Calculated properties

* amorphous ternary oxide containing indium and gallium in a mole ratio of 3 to 1, In atom (bonded to 6 O; 2.57 Å from the defect) at an O vacancy holding two H (charge +2; as one H on metal and a hydroxyl; the missing O was bonded to 3 In; nearest metals In at 1.8 Å, In at 2.2 Å, In at 2.3 Å, In at 3.7 Å and In at 3.7 Å): DFT-r2SCAN (remark: not checked against measurements; a learned potential made the glass; without the cell's charged background, about 0.2 eV higher per unit of positive charge; with the core hole its sign may differ) initial-state ΔBE(In 1s) vs. the In mean in the defect-free film 0.19 eV, change in the atom's initial-state In 1s binding energy on introducing the defect 0.49 eV
* amorphous InGaZnO4, In atom (bonded to 5 O; 3.01 Å from the defect) at an O vacancy (charge 0; the missing O was bonded to 1 In and 2 Ga; nearest metals Ga at 1.9 Å, In at 2.2 Å, Ga at 3.0 Å, In at 3.0 Å and Zn at 3.5 Å): DFT-r2SCAN (remark: not checked against measurements; a learned potential made the glass; includes a lasting rearrangement of the glass; with the core hole its sign may differ) initial-state ΔBE(In 1s) vs. the In mean in the defect-free film -0.13 eV, change in the atom's initial-state In 1s binding energy on introducing the defect -0.07 eV
* amorphous In-Ga-Zn oxide (In:Ga:Zn = 1:2:1), In atom (with a share of the trapped electrons; neighbours O at 2.08, 2.17, 2.34 and 2.34 Å; nearest metal In at 2.73 Å; 3.35 Å from the defect) at an O vacancy holding one H (charge -1; as H on metal; the missing O was bonded to 1 Ga and 3 Zn; nearest metals Zn at 1.7 Å, Zn at 1.8 Å, Zn at 2.3 Å, Ga at 2.8 Å and In at 3.5 Å): DFT-r2SCAN (remark: not checked against measurements; a learned potential made the glass; metals trap two of the electrons, and in HSE06 such forms are almost never as stable as charge +1; without the cell's charged background, about 0.2 eV higher per unit of positive charge; with the core hole its sign may differ) initial-state ΔBE(In 1s) vs. the In mean in the defect-free film 0.09 eV, change in the atom's initial-state In 1s binding energy on introducing the defect 0.21 eV
* amorphous In-Ga-Zn oxide (In:Ga:Zn = 2:3:1), In atom (bonded to 6 O; 3.11 Å from the defect) at an O vacancy holding two H (charge +2; as one H on metal and a hydroxyl; the missing O was bonded to 2 In, 1 Ga and 1 Zn; nearest metals Ga at 1.8 Å, In at 2.2 Å, Zn at 2.5 Å, In at 2.5 Å and In at 3.6 Å): DFT-r2SCAN (remark: not checked against measurements; a learned potential made the glass; without the cell's charged background, about 0.2 eV higher per unit of positive charge; with the core hole its sign may differ) initial-state ΔBE(In 1s) vs. the In mean in the defect-free film 0.05 eV, change in the atom's initial-state In 1s binding energy on introducing the defect 0.44 eV